Ir3TaLa2Si4 [P-4m2] | r2SCAN | states at the Fermi level per eV per atom of its element (La 5d) 0.71 | states at the Fermi level per eV per atom of its element (La 4f) 0.097 | states at the Fermi level per eV per atom of its element (Ta 5d) 0.86 | states at the Fermi level per eV per atom of its element (Ir 5d) 0.60 | states at the Fermi level per eV per atom of its element (Si 3p) 0.39
ScAgCaS3 [P21/m] | r2SCAN | shear modulus 29.6 GPa | Young's modulus 76.4 GPa | Poisson ratio 0.29 | density 3.90 g/cm³ | hydrostatic bulk modulus 59.6 GPa | universal anisotropy index 0.88
LuNaCs2As2 [Ibam] | r2SCAN+rVV10 | electrons per atom (filled shells, Cs 5p) 5.9 | band centre from the valence band top (filled shells, Cs 5p) -9.49 eV | electrons per atom (filled shells, Lu 5d) 2.0 | electrons per atom (filled shells, Lu 4f) 14 | band centre from the valence band top (filled shells, Lu 4f) -4.29 eV | electrons per atom (filled shells, As 4s) 1.6
Ir2ScY2 [P4/mbm] | r2SCAN | reflectance (450 nm) 55 % | reflectance (550 nm) 53 % | reflectance (633 nm) 55 % | reflectance (650 nm) 56 %